1. amorphous SiO2 with 4.1×10¹⁴ OH/cm², reaction O-H* + HfCl4 → O-HfCl3* + HCl at a full inhibitor layer of 2,2,6,6-tetramethyl-3,5-heptanedione (enol) (bound by Hthd + OH* → C11H19O2* + H2O; 1.4 per nm²), 1.45 nm² cell: r2SCAN+rVV10 (remark: an unconfirmed saddle; one patch of a glass that a learned potential made; the reference layer relaxed to a lower form; the slab has a lower form) reacting H-Cl distance at the transition state 2.49 Å, reacting Hf-O distance at the transition state 2.07 Å, rTS(O–H), shortest of 3 reacting contacts 1.00 Å, TS O–H distance (reacting, longest of 3) 3.41 Å, reacting Hf-Cl distance at the transition state 2.55 Å